Simulation summary

Mg2PdH4 (space group C2/c) by r²SCAN => effective electron mass at 5° to the ab-plane normal 0.35 m_0, electron effective mass me* at 5° from a 0.61 m_0, electron mass parallel to the b-axis 2.7 m_0
Ca3AgAu3 (space group #44) by r²SCAN => width of the energy range where the principal components of Re ε differ in sign 0.00 eV, ⟨ε2^inter⟩ (800–2500 nm) 24
L21 MgNi2Sn by r²SCAN => Ni 3d PDOS at EF (states/eV/Ni atom) 0.59, Sn 5s PDOS at EF (states/eV/Sn atom) 0.055, Sn 5p PDOS at EF (states/eV/Sn atom) 0.43
ScMn2Si2 (space group #139) by r²SCAN => DOS at EF 0.39 per eV per atom
C9H14ClNO4S2 (space group #2) by r2SCAN+rVV10 => hole effective mass mh* at 5° from [010] 4.6 m_0, hole band mass in a direction inclined at 10° to [100] 12 m_0
SrZn2 (space group #74) by r²SCAN => number of 3d electrons per zinc atom in filled states 10, occupied Zn 3d band center relative to the Fermi level -7.28 eV
AgCu2F8 (space group #23) by r²SCAN => depth of the other spin channel's band edge below the valence band maximum 0.13 eV, opposite-spin conduction band edge above the CBM 0.84 eV
Co3IrSe8 (space group #12) by r2SCAN+rVV10 => absorption cross section per particle volume (C_abs/V) for a small sphere immersed in water, 400 to 700 nm 18 μm²/μm³, absorption cross section per particle volume (C_abs/V) for a small sphere immersed in water, 700 to 1350 nm 7.3 μm²/μm³
Ba2MgIn6 (space group #164) by r²SCAN => absorptive part of the interband relative permittivity at 3 eV 13, absorptive part of the interband relative permittivity at 5 eV 3.3
BeSnF4 (space group #11) by r2SCAN+rVV10 => electron effective mass perpendicular to the bc plane 0.84 m_0, electron mass parallel to the b-axis 0.85 m_0, electron mass parallel to the c-axis 2.0 m_0
Na2LaCeTi4O12 (space group #5) by r2SCAN+U => conduction-band effective mass 0.93 m_0
AgSn2(PO4)3 (space group #148) by r²SCAN => energy above the convex hull 0.0 meV atom⁻¹, atomisation energy per atom 5.05 eV/atom, calculated density 4.41 g/cm^3, formation energy per atom including spin-orbit coupling -2.068 eV/atom